We ran HSE06 on V2Ag [Fmmm] and found that its ΔH$_f$ is 0.19 eV/atom.
We ran PBEsol on LiCu$_2$BiS$_4$ [I-42m] and found that its ΔH$_f$ is -0.41 eV/atom.
When ZrAu$_2$Al [P6$_3$/mmc] is calculated with PET-OMat-S (machine-learned potential), the ΔH$_f$ is -0.57 eV/atom.
When AgAlSiSe$_4$ [I-4] is calculated with r²SCAN+D3(BJ)+SOC, the ΔH$_f$ is -0.63 eV/atom.
We ran PBEsol on Cd3Zn2Sn [P4/mmm] and found that its ΔH$_f$ is 0.09 eV/atom.
We ran HSE06 on ordered Al$_{0.5}$In$_{0.5}$S [R-3m] and found that its ΔH$_f$ is -0.82 eV/atom.
We ran HSE06 on Ag$_6$Si [C2/m] and found that its ΔH$_f$ is 0.10 eV/atom.
When AlTlBiAsTe$_4$ [P2/m] is calculated with LDA, the ΔH$_f$ is -0.07 eV/atom.
When Cs$_2$Na$_2$OI$_2$ [I4/mmm] is calculated with PBEsol, the ΔH$_f$ is -1.40 eV/atom.
We ran PET-OMat-S (machine-learned potential) on Rh$_3$PtB$_4$ [C222] and found that its ΔH$_f$ is -0.01 eV/atom.
We ran r²SCAN+SOC on HfNbGaC [P-3m1] and found that its ΔH$_f$ is -0.75 eV/atom.
We ran HSE06 on InNiVBr$_6$ [P312] (remark: not the ground state) and found that its ΔH$_f$ is -1.08 eV/atom.